DFT results

tetragonal Zr2Fe (No. 139); TPSS; net magnetization 0.32 μ_B/atom
orthorhombic Ce2NiZn3 (No. 25); r2SCAN; average DOS within approximately ±0.4 eV of the Fermi level 1.217 states/eV per atom; spin polarisation near the Fermi level 46.43 %; largest local magnetic moment (spin contribution) 0.728 μ_B
orthorhombic LaAuInGa2 (No. 44); MACE-MPA-0 (machine-learned potential); shear modulus (VRH average) 27.18 GPa; modulus of elasticity (Hill average) 72.28 GPa; Poisson's ratio (Hill) 0.330; polycrystalline longitudinal elastic wave velocity v_l 3.523 km s⁻¹; shear sound speed (polycrystalline) 1.776 km s⁻¹; θ_D from the mean sound velocity 209.2 K
Ti2Fe3As2 (R3m); r2SCAN (remark: doubtful); average electron effective mass 3.15 mₑ
Cd3Zn3SeSTe4 (Pm), 1 + 1 superlattice; Stillinger-Weber (force field); volume per atom 28.4 Å3/atom
tetragonal Ti4Fe2IrRh (No. 123), SL with (m, n) = (1, 1); WC; average DOS within approximately ±0.4 eV of the Fermi level 0.819 states/eV per atom; spin polarisation near the Fermi level 31.83 %; largest local magnetic moment (spin contribution) 1.095 μ_B; magneto-crystalline anisotropy energy per atom (positive values indicate an easy axis) -0.001 meV per atom; E_MCA/V (easy axis positive) -0.008 MJ/m³; local orbital moment on the most magnetic species 0.011 μ_B
gallium selenide, isolated sheet, untwisted bilayer, Se over a subsurface Se site of the other layer; HSEsol; ionization energy 5.99 eV
tetragonal BaSrHgSn (No. 123), SL with (m, n) = (2, 2); r2SCAN; average DOS within approximately ±0.4 eV of the Fermi level 0.466 states/eV per atom
tetragonal Rh8CuNi (No. 123), SL with (m, n) = (1, 1); TM; average DOS within approximately ±0.4 eV of the Fermi level 1.424 states/eV per atom
tetragonal MnCr (No. 129), SL with (m, n) = (2, 2); BEEF-vdW; volume per atom 11.2 Å3/atom
PdPt2NiGe2 (P3m1); vdW-DF-C09; average DOS within approximately ±0.4 eV of the Fermi level 0.359 states/eV per atom
Mn2FeIr2CoGa2 (P-4m2); PBEsol; volume per atom 12.5 Å3/atom
orthorhombic W2IrRh (No. 51), SL with (m, n) = (1, 1); AM05; ΔH_f -0.25 eV/atom
L12 MnNi3 (No. 221); MS-PBEl; average DOS within approximately ±0.4 eV of the Fermi level 0.695 states/eV per atom; spin polarisation near the Fermi level 6.07 %; largest local magnetic moment (spin contribution) 3.482 μ_B; vs measured: ordered moment = 3.15 μB (for Mn, atomically ordered alloy, approximate value)
Ce2AgAuGe2 (P3m1), 1 + 1 superlattice; r2SCAN (remark: doubtful: it includes the strain energy of another functional's geometry); ΔH_f -0.67 eV/atom
CdAt2 (I-42d); PBEsol; volume per atom 42.9 Å3/atom
orthorhombic CdHgRu4P2 (No. 38), SL with (m, n) = (1, 1); BEEF-vdW; average DOS within approximately ±0.4 eV of the Fermi level 0.680 states/eV per atom
ZrSeHI, isolated sheet, parallel bilayer, Se-on-H stacking; r2SCAN (remark: doubtful); ionization energy 3.03 eV
Fe2CoNi4W (P4/mmm), 1 + 1 superlattice; EAM (force field); volume per atom 11.5 Å3/atom
monoclinic Ni6CuAu (No. 13), SL with (m, n) = (2, 2); r2SCAN (remark: doubtful: differences from other cells or methods may come from unequal k-meshes, smearings or other settings); net magnetization 0.49 μ_B/atom
rhombohedral Eu2Ir3Pt (No. 166); r2SCAN; net magnetization 2.13 μ_B/atom
tetragonal Lu6InPbC2 (No. 123), SL with (m, n) = (2, 2); MACE-MPA-0 (machine-learned potential); volume per atom 22.0 Å3/atom
rhombohedral Lu4Sb2BiAs (No. 166), SL with (m, n) = (1, 1); revTPSS; average DOS within approximately ±0.4 eV of the Fermi level 0.177 states/eV per atom
VTe2 (P-3m1); PBEsol+SOC; average DOS within approximately ±0.4 eV of the Fermi level 0.886 states/eV per atom; largest local magnetic moment (spin contribution) 1.356 μ_B; largest magnitude of the atomic orbital moment μ_L 0.033 μ_B